Calculated properties

1. otherwise passivated Si(110):H surface, reaction GeH3SiH3(g) → GeH3* + SiH3* (dissociative adsorption) at two bonded surface atoms (bare Si and bare Si), cell area 1.25 nm²: HSE06-D3(BJ)//r²SCAN+rVV10 (remark: its k-points omit Γ, so the gap may be too wide) theoretical pre-reaction bandgap of the thin slab with surface states included 1.40 eV, highest occupied level of the slab relative to the vacuum level before the reaction -5.35 eV, pre-reaction slab LUMO (vs. vacuum) -3.95 eV, theoretical thin-slab band gap including surface states at the transition state 2.00 eV, theoretical thin-slab band gap including surface states with the products adsorbed 2.48 eV
2. amorphous SiO2 with 4.1 OH per nm², etch step (*O)3SiF + H2(g) → (*O)2SiHF + *OH (H2 breaking the Si-O back bond), at the Si that starts bonded to F at 1.58, O at 1.60, O at 1.61 and O at 1.63 Å, whose 1.63 Å bond breaks, 1.45 nm² cell: HSE06-D3(BJ)//r²SCAN+rVV10 (remark: one patch of a glass that a learned potential made; one site of one small amorphous model; the reference surface relaxed to a lower form; the surface is metastable, as it has a lower form) theoretical pre-reaction bandgap of the thin slab with surface states 7.36 eV, highest occupied level of the slab relative to the vacuum level before reaction -9.26 eV, E_LUMO (slab, before reaction, vs. vacuum) -1.91 eV, theoretical band gap of the thin slab at the transition state, including surface states 6.93 eV, theoretical band gap of the thin slab with adsorbed products, including surface states 7.56 eV